With DFT (PBEsol), we obtain for an Au_{Pt} center in PtPdSn₄ (P4/mmm, tetragonal) (1/4 substitution) a DOS near EF (about ±0.4 eV) of 0.398 states/eV per atom.
Calculations on MoW₂Ni₃P₃ (Amm2, orthorhombic) with BEEF-vdW yield a DOS near EF (about ±0.4 eV) of 0.638 states/eV per atom and a ΔE_mix vs. P-62m WNiP and P-62m MoNiP of -2.539 meV atom⁻¹.
With optB88-vdW, we obtain for MgAu6Zn5 (C2/m) a DOS near EF (about ±0.4 eV) of 0.241 states/eV per atom.
Calculations on a Cl_{O} center in La₅Si₃O (P6₃/mcm, hexagonal) (1/4 substitution) with TASK yield a DOS near EF (about ±0.4 eV) of 0.514 states/eV per atom.
With hybrid DFT (HSE06), we obtain for Yb₂GdIn₃ (P-3m1, trigonal) a DOS near EF (about ±0.4 eV) of 0.420 states/eV per atom, a spin polarization near EF of 2.68 % and a largest local spin magnetic moment μ_spin of 7.177 Bohr magnetons.
Calculations on Sr₂Ca₂La₄In₇Sn (Cm, monoclinic) (middle pair) with r2SCAN+SOC yield a DOS near EF (about ±0.4 eV) of 0.604 states/eV per atom.
Calculations on Nb4CuSi (P4/mcc) with DFT (PBEsol) yield a DOS near EF (about ±0.4 eV) of 0.872 states/eV per atom.
With DFT (PBEsol), we obtain for platinum a DOS near EF (about ±0.4 eV) of 1.514 states/eV per atom.
Calculations on a Vac_{Ni}⁰ center (8-fold site) in SrY₂Ni₄Ga₂ (C2/m, monoclinic) (periodic cell with 27 atoms) with hybrid DFT (HSE06) yield a DOS near EF (about ±0.4 eV) of 0.505 states/eV per atom.
Calculations on a Vac_{Al}⁰ center in Ca₆ZnAl (C2/m, monoclinic) (periodic cell with 32 atoms) with WC yield a DOS near EF (about ±0.4 eV) of 0.904 states/eV per atom.
With DFT (PBEsol), we obtain for a Vac_{Ba}⁰ center in BaTiH₄ (R-3m, rhombohedral) (periodic cell with 42 atoms) a DOS near EF (about ±0.4 eV) of 0.159 states/eV per atom.
Calculations on a Sn_{P} center (site 2 of 6) in WMo₃P₆As₂ (Cm, monoclinic) (1/18 substitution) with optB88-vdW yield a DOS near EF (about ±0.4 eV) of 0.243 states/eV per atom.
Calculations on Fe₇Co₅Ni₂ (P4/mmm, tetragonal) with r2SCAN+rVV10 yield a DOS near EF (about ±0.4 eV) of 0.675 states/eV per atom, a spin polarization near EF of -59.41 % and a largest local spin magnetic moment μ_spin of 3.177 Bohr magnetons.
With DFT (PBEsol), we obtain for MgScIrPt (P4mm, tetragonal) a DOS near EF (about ±0.4 eV) of 0.261 states/eV per atom.
With DFT (r2SCAN), we obtain for a Ba_{Sr} center (4-fold site) in Sr₅Ag₃ (Fmmm, orthorhombic) (1/20 substitution) a DOS near EF (about ±0.4 eV) of 0.691 states/eV per atom.
Calculations on a Mg_{Zn} center in Ba₂Zn (I4/mmm, tetragonal) (1/9 substitution) with DFT (PBEsol) yield a DOS near EF (about ±0.4 eV) of 1.005 states/eV per atom.